DFT results

| compound | space group | functional | largest lasting magnetic moment of any d shell in the paramagnetic regime [Bohr magnetons] | instantaneous d-shell moment (maximum over sites) [Bohr magnetons] | quasiparticle mass renormalization |
|---|---|---|---|---|---|
| WVO4 | P-421m | PBEsol+DMFT | 0.518 | 1.653 | 1.519 |